Calculated properties

rhombohedral Zn₃CaRb₂F₁₂ [R3̄m, #166] by r2SCAN → calculated whole band gap of the insulating spin 6.31 eV
hexagonal YHS [P6̄m2, #187] by r2SCAN → volume 15 Å³/atom